Calculated properties

[vdW-DF-cx] ordered GeSb2Se0.5Te3.5 in P1, No. 1, neutral Se-on-Ge antisite defect (Se_Ge) (site 2 of 2), supercell size: 28 atoms, reference: pure elements (remark: doubtful: it includes the strain energy of another functional's geometry): ΔE_f = 0.95 eV
[DFT-r2SCAN] MgSnN2 (magnesium tin nitride) in R3m, No. 160, neutral Mg-on-Sn antisite defect (Mg_Sn), 28-atom supercell (remark: doubtful): largest atomic spin magnetic moment = 0.755 μ_B
[MACE-MPA-0 (machine-learned potential)] intermetallic FeMn in Pm-3m, No. 221, neutral Fe-on-Mn antisite defect (Fe_Mn), 32-atom supercell, Fe-rich conditions: ΔE_f = 0.15 eV
[GFN1-xTB (tight binding)] Ga3Al3AsP5 in Cm, No. 8: longitudinal wave speed c_L in a polycrystal = 5.786 km s⁻¹, polycrystalline transverse sound velocity = 3.264 km s⁻¹, θ_D from elastic constants = 385.8 K
[DFT-r2SCAN] TiVGe4 (titanium vanadium germanide) in F222, No. 22, (1 1 0) face, 4.2-Å-thick slab: mean density of states in a window of roughly ±0.2 eV centred on E_F = 0.447 states/eV per atom
[DFT-PBEsol] PbSrSn2O6 (lead strontium tin oxide) in P4/mmm, No. 123: mean atomic volume = 13.5 A^3/atom
[DFT-PBEsol] epsilon-AuSn2, (1 0 0) face, 10.4-Å-thick slab: work function φ = 4.31 eV
[DFT-PBE] Zr2TiN3 (zirconium titanium nitride) in P-3m1, No. 164, (10-10) face, 5.5-Å-thick slab (remark: doubtful: it includes the strain energy of another functional's geometry): surface formation energy = 2.56 J m-2
[r²SCAN+D3(BJ)] ordered Sb2Se0.5Te2.5 in P-1, No. 2, neutral Sb self-interstitial (Sb_i), supercell size: 30 atoms, reference: pure elements (remark: doubtful): ΔE_f = 2.23 eV
[PW91] Pt4SiGe3 in I4mm: mean density of states in a window of roughly ±0.4 eV centred on E_F = 0.195 states/eV per atom
[DFT-PBE] ordered MgS0.5Se0.5 in P3m1, No. 156, P on the Se site (P_Se), substitution level 1/9: unit-cell edge length a = 4.130 Å, c-axis lattice parameter = 6.730 Å, average bond length at the dopant site (4 nearest neighbors) = 2.531 Å, change in average atomic volume = -0.210 %
[DFT-PBE] Mn3Co3AsP2 in P-62m: mean atomic volume = 11.9 A^3/atom
[AM05] Au in Cmcm, Ag substituting for Au, under +0.8% of biaxial strain in the (11-20) plane, 12.5% Ag (remark: doubtful): mean density of states in a window of roughly ±0.4 eV centred on E_F = 0.279 states/eV per atom
[DFT-PBE] In, (001)-oriented slab, ~13 Å thick: unit-cell edge length a = 3.815 Å, average nearest-neighbour interatomic distance = 3.264 Å, vertical height h between the lowest and highest atoms = 11.14 Å
[DFT-PBE] FeSb3 (iron antimonide) in Im-3, No. 204, Sn on the Sb site (Sn_Sb), substitution level 1/24: mean density of states in a window of roughly ±0.4 eV centred on E_F = 0.731 states/eV per atom, spin polarisation of the electronic states near the Fermi level = -58.31 %, cell spin magnetic moment = 6.616 μ_B, largest atomic spin magnetic moment = 1.002 μ_B
[DFT-PBE] w-BN in P6_3mc, No. 186, neutral N vacancy (V_N), 48-atom supercell: cell spin magnetic moment = 1 μ_B, largest atomic spin magnetic moment = 0.196 μ_B